DFT results

Formula  System  Functional  Remark  Isotropic ¹¹⁵In hyperfine coupling a [MHz]  Axial ¹¹⁵In hyperfine coupling b (A∥ = a + 2b) [MHz]
c-In2O3  Hf–Mg complex (Hf_{In}–Mg_{In}), charge +1, spin 1/2, on the In site with 6 O at a mean 2.18 Å and the In site with 6 O at a mean 2.19 Å, about C1 symmetry, nucleus: In with 5 O at 2.09 to 2.19 Å, 2.58 Å from the atom with the most spin  PBEsol on HSE06 geometries  the isotropic part lacks core polarization  -123  1.29